- Mo₂C (dimolybdenum carbide) (Pbcn), nickel impurity atoms dissolved, rich limits set by the pure elements or spontaneous vacancies, ignoring other compounds: optB86b-vdW on r2SCAN geometries (remark: the same calculation in r2SCAN missed its lab check; this route is in doubt) equilibrium activation energy of diffusion by Mo vacancies, from its most stable site (Mo-rich) 5.08 eV, equilibrium activation energy of diffusion by Mo vacancies, from its most stable site (C-rich) 4.80 eV
- MoN (molybdenum mononitride) (Pnma), silicon impurity atoms dissolved, rich limits set by the pure elements or spontaneous vacancies, ignoring other compounds: RPBE on r2SCAN geometries (remark: the same calculation in r2SCAN missed its lab check; the perfect host can distort, which makes this less sure; may not be converged with the cell's size; this route is in doubt) equilibrium activation energy of diffusion by Mo vacancies, from its most stable site (Mo-rich) 2.40 eV, equilibrium activation energy of diffusion by Mo vacancies, from its most stable site (N-rich) 1.96 eV
- Mo₂N (dimolybdenum nitride) (I4₁/amd), titanium impurity atoms dissolved, rich limits set by the pure elements or spontaneous vacancies, ignoring other compounds: PBEsol on r2SCAN geometries (remark: the same calculation in r2SCAN missed its lab check; the host's order may not be its lowest; the perfect host can distort, which makes this less sure; may not be converged with the cell's size; this route is in doubt) equilibrium activation energy of diffusion by Mo vacancies, from its most stable site (Mo-rich) 3.30 eV, equilibrium activation energy of diffusion by Mo vacancies, from its most stable site (N-rich) 3.01 eV
- MoSi₂ (molybdenum disilicide) (I4/mmm), tantalum impurity atoms dissolved, rich limits set by the pure elements or spontaneous vacancies, ignoring other compounds: PBEsol on r2SCAN geometries (remark: the same calculation in r2SCAN missed its lab check; may not be converged with the cell's size; this route is in doubt) equilibrium activation energy of diffusion by Mo vacancies, from its most stable site (Mo-rich) 10.05 eV, equilibrium activation energy of diffusion by Mo vacancies, from its most stable site (Si-rich) 8.25 eV
- MoC (P-6m2), dissolved Co, rich limits set by the pure elements or spontaneous vacancies, ignoring other compounds: DFT (r2SCAN) (remark: this method missed its lab check) equilibrium activation energy of diffusion by Mo vacancies, from its most stable site (Mo-rich) 8.47 eV, equilibrium activation energy of diffusion by C vacancies, from its most stable site (Mo-rich) 5.55 eV, equilibrium activation energy of diffusion by Mo vacancies, from its most stable site (C-rich) 8.04 eV, equilibrium activation energy of diffusion by C vacancies, from its most stable site (C-rich) 6.83 eV